DFT results

crystal	symmetry	case	theory	remark	valence band maximum below the vacuum level [eV]
Sb6STe8	-	two-dimensional (2D) nanosheet	HSEsol	doubtful	5.57
ordered Ba0.2Sr0.8O(010) surface	No. 12	7.3 Å thin film	r2SCAN	-	3.11
VMg2I6	No. 162	two-dimensional (2D) nanosheet, thickness of 2 layers	HSE12	-	6.88
InGa5Se2S4	Cm	sheet, 2 layers	HSE06+D3	doubtful	6.49
ordered In0.6Al0.4Sb(100) surface	No. 44	9.0 Å thin film	LDA	-	4.91
CdZn3O4	I-42m	(100) surface, 7.0 Å film	r2SCAN	-	6.52
BiCaBaBr(10-11) surface	No. 166	9.0 Å thin film	PBEsol	-	3.70
Ba2MgSeO6	Fm-3m	(110) surface, 11.2 Å film	SOGGA	-	5.25